Calculated properties

| Formula | Symmetry | Functional | Remark | Energy of mixing from MnFeSi4 and MnOsSi4 in the P4/mmm structure [meV/atom] |
|---|---|---|---|---|
| Mn₂FeOsSi₈ | #139 | PET-OMat-S (machine-learned potential) | doubtful: the cell and its end members may not have kept one structure | 16.30 |